Compound & System & Functional & Remark & Intensity-weighted mean harmonic frequency [cm-1] \\
\hline
α-cristobalite SiO2(101) with 4.9 single silanols per nm² & band of the Si-O stretch of OH bonded to Si (mixed with the motion of the slab's own bonds; bend of OH bonded to Si; the higher in wavenumber of 2 such; 2 modes per cell) at the reacting site after the step O-SiH2I* + H2O → O-SiH2(OH)* + HI (earlier: SiH2I2 binds at O-H and loses I as HI), 1.6 nm² cell & r2SCAN+rVV10 & such values missed their lab check in r2SCAN+rVV10; the product may have lower forms & 953 \\